When the Bi<sub>Te</sub> defect (next to 1 Ag, 1 Cu and 2 In) in In<sub>4</sub>CuAg<sub>3</sub>Te<sub>8</sub> (space group P-4, tetragonal) (1 of 16 replaced) is calculated with DFT (r2SCAN), the substitution energy is 1.36 eV.

We ran hybrid DFT (HSE06) on Zn substituting for Al (2-fold site) in BaNi2Al9 (space group P6/mmm) (1 in 18) and found that its substitution energy is 0.01 eV.

We ran DFT (LDA) on the Si<sub>Sn</sub> defect in NiAs-type CuSn (1 of 16 replaced) (remark: doubtful: it includes the strain energy of another functional's geometry) and found that its substitution energy is 0.53 eV.

We ran DFT (r2SCAN) on Gd substituting for Y (next to 3 Si and 3 Te) in Y8Si3PTe4 (space group R-3m) (1 in 16) and found that its substitution energy is 0.16 eV.